Computed values

When V_O + N near the interface of o-HfO2(100) on amorphous SiO2 (orthorhombic HfO2 side, distance to interface 1 = 0.7 Å) is calculated with r²SCAN (remark: one site in one model; a metastable level in HSE06; the defect moves or rebonds away from this site; includes a wider rearrangement of the stack; a nearby site is lower; a lower state of another sort isn't counted; the same calculation in HSE06 missed its lab check), the defect charge transition energy (+4/+3) above the valence band edge of orthorhombic HfO2 is 0.55 eV.